DFT results

Calculations on Bi2PrO4Cl (P4/mmm) with MACE-MPA-0 (machine-learned potential) yield a heat of formation of -2.1 eV per atom. Calculations on BiKO2 (R-3m) with PBE yield a heat of formation of -1.3 eV per atom. Calculations on AlTa (P-6m2) with AM05 yield a heat of formation of -0.2 eV per atom. As measured, AlTa (phase not stated) has a formation enthalpy of -19.2 kcal/mol (298 K). With PBEsol, we obtain for ordered Zr0.5Ti0.5S2 (P-4m2) a heat of formation of -1.2 eV per atom. Calculations on ordered Ge0.625Si0.375 (P3m1) with PET-OMat-S (machine-learned potential) yield a heat of formation of 0.0 eV per atom. With PBE+D3(BJ), we obtain for yttrium orthoscandate (YScO3) (P3m1) a heat of formation of -3.6 eV per atom. With LDA, we obtain for AlBAs2 (P-3m1) a heat of formation of 0.2 eV per atom. With PBEsol, we obtain for ZrMgH3 (Cmcm) a heat of formation of -0.3 eV per atom. Calculations on TiBi2ZnO6 (Amm2) with PBE yield a heat of formation of -1.8 eV per atom. With PBE, we obtain for In4NPAs2 (I-4) (remark: doubtful: it includes the strain energy of another functional's geometry) a heat of formation of -0.1 eV per atom. With MACE-MPA-0 (machine-learned potential), we obtain for Ti3SnPb2O9 (P4/mmm) a heat of formation of -2.4 eV per atom. Calculations on TaAg3Sb2O9 (P-3m1) with PBE (remark: doubtful: it includes the strain energy of another functional's geometry) yield a heat of formation of -1.2 eV per atom. With LDA, we obtain for CaLi6Cl8 (Fm-3m) a heat of formation of -2.1 eV per atom. With PET-OMAD-S (machine-learned potential), we obtain for ZnBe3Se4 (P3m1) a heat of formation of -0.7 eV per atom. With PBE, we obtain for WSi3C4 (P3m1) a heat of formation of 0.0 eV per atom. With PBEsol, we obtain for Mg3Cd2Zn3Se8 (Cmm2) a heat of formation of -0.8 eV per atom. With PBE, we obtain for NiIrSi4 (R-3m) a heat of formation of -0.4 eV per atom. Calculations on caesium lead bromide (CsPbBr3) (I4/mcm) with MACE-MPA-0 (machine-learned potential) yield a heat of formation of -1.5 eV per atom. Calculations on Y3InGa2N6 (P3m1) with PET-OMAD-S (machine-learned potential) yield a heat of formation of -0.9 eV per atom. Calculations on ordered Hf0.75Ti0.25O2 (Pm-3m) with MACE-MPA-0 (machine-learned potential) yield a heat of formation of -3.5 eV per atom. With PBE, we obtain for NiIrRu2 (P3m1) a heat of formation of 0.0 eV per atom. With PET-MAD-S 1.6 (machine-learned potential), we obtain for TaLuN2F2 (P-4m2) a heat of formation of -2.5 eV per atom. With PET-MAD-S 1.6 (machine-learned potential), we obtain for GeSn2N4 (I-42d) a heat of formation of 0.1 eV per atom. Calculations on In4GaSb5 (Imm2) with PET-OMAD-S (machine-learned potential) yield a heat of formation of -0.1 eV per atom.